Simulation summary

Mn5B2Ge in Fmmm / vdW-DF-cx / DOS near E_F (about ±0.4 eV): 0.884 states/eV per atom / spin polarisation near the Fermi level: 17.44 % / largest local spin magnetic moment μ_spin: 1.532 μ_B
V5Ga3 in No. 119, (100) surface plane, 3.6 Å slab / HSE06 (remark: doubtful: it includes the strain energy of another functional's geometry) / surface energy γ: 2.3 J/m2
AgS2 in No. 13, neutral Li_{i}, 24-atom host supercell / r2SCAN / max. displacement of host atoms: 0.224 Å
SrLaAgSe3 in P21/m, (100) surface, 15.3 Å film / HSE06 / surface energy γ: 0.7 J/m2